Calculated properties

intermetallic Co3Al4 (I4/mmm), +1.5% (001) biaxial strain, out-of-plane dimension fixed by r²SCAN -> total magnetic moment per atom 0.52 Bohr magnetons per atom
Al2Cr5CN2 (R-3m), cell parameters taken from Ti5Al2CN2 by GGA-PBEsol -> total magnetic moment per atom 0.75 Bohr magnetons per atom
UCo2Ge2 (I4/mmm), +2.4% biaxial strain in the (001) plane, other dimensions held by WC (remark: doubtful: the cells may be in different spin or electronic states, so their differences needn't come from the stated change) -> total magnetic moment per atom 0.00 Bohr magnetons per atom
intermetallic Ni2AgCu5 (C2/m), +1% uniaxial strain parallel to [001] by HSE -> total magnetic moment per atom 0.19 Bohr magnetons per atom
MnIn2Al6 (P-62c) by BEEF-vdW -> total magnetic moment per atom 0.34 Bohr magnetons per atom
CaCr2In4 (I4/mmm) by optB86b-vdW+SOC (remark: not the ground state) -> total magnetic moment per atom 1.00 Bohr magnetons per atom
manganese(III) oxide (R-3) by vdW-DF-C09 -> total magnetic moment per atom 0.00 Bohr magnetons per atom
RbH3Cu2S2O10 (C2/m), cell parameters taken from KH3Cu2S2O10 by B3PW91 -> total magnetic moment per atom 0.11 Bohr magnetons per atom
intermetallic TiCo4Cu3 (I4/mmm), at 9 GPa by GAM (remark: doubtful) -> total magnetic moment per atom 0.69 Bohr magnetons per atom
intermetallic CrPd6Zn (P4/mmm), up-up-down spin configuration by AM05 -> total magnetic moment per atom 0.08 Bohr magnetons per atom
intermetallic V2CrIr9 (P4/mmm) by HSEsol -> total magnetic moment per atom 0.16 Bohr magnetons per atom
intermetallic SmAgAuGa2 (P4/nmm) by rVV10+U -> total magnetic moment per atom 1.23 Bohr magnetons per atom
CrCu3 (Pm-3m), on the lattice of CrIr3 by GGA-PBEsol -> total magnetic moment per atom 1.06 Bohr magnetons per atom
CaCo3V4O12 (Im-3) by HSE (remark: doubtful: the run may have ended in a false, metastable or unconverged electronic or spin state) -> total magnetic moment per atom 0.35 Bohr magnetons per atom
Ge2MnTe4 (R-3m), (0001)-plane biaxial strain: +0.5% by r²SCAN+rVV10 -> total magnetic moment per atom 0.50 Bohr magnetons per atom
Rh2CoGe (I4/mmm) by r²SCAN (remark: doubtful: it relaxed to a cell whose proportions differ from the given one's by over 8%) -> total magnetic moment per atom 0.70 Bohr magnetons per atom
cubic perovskite thallium manganese chloride (Pm-3m) by EV93 -> total magnetic moment per atom 0.00 Bohr magnetons per atom
intermetallic RhCo6 (C2/m), (001)-plane biaxial strain: +0.5% by GGA-PBEsol -> total magnetic moment per atom 1.49 Bohr magnetons per atom
Gd2AgZn (P4/mmm), -2% biaxial strain in the (001) plane by optB88-vdW+U+SOC -> total magnetic moment per atom 3.72 Bohr magnetons per atom
D019 InNi3 by r²SCAN -> total magnetic moment per atom 0.20 Bohr magnetons per atom
GdY3Ti4O12 (gadolinium yttrium titanium oxide) (Pm) by HISS (remark: not the ground state) -> total magnetic moment per atom 0.55 Bohr magnetons per atom
intermetallic Lu2IrCo (P4/mmm) by revTPSS (remark: doubtful: the cell may not be fully relaxed) -> total magnetic moment per atom 0.11 Bohr magnetons per atom
Ta3FeNi (Cmme) by HSE -> total magnetic moment per atom 0.39 Bohr magnetons per atom
intermetallic TiTaFeCo (F-43m), (001)-plane biaxial strain: -1% by LDA -> total magnetic moment per atom 0.26 Bohr magnetons per atom